Formula & Space group & Theory & Result \\
\hline
ErV2Al20 & Fd-3m & r²SCAN & interband imaginary permittivity ε″ at 0.5 eV 149; interband imaginary permittivity ε″ at 0.75 eV 124; interband imaginary permittivity ε″ at 1 eV 96; interband imaginary permittivity ε″ at 1.25 eV 62; interband imaginary permittivity ε″ at 1.5 eV 45; interband imaginary permittivity ε″ at 2 eV 29 \\
CaPdAuSi2 & I-4m2 & r²SCAN & formation energy per atom -0.66 eV/atom \\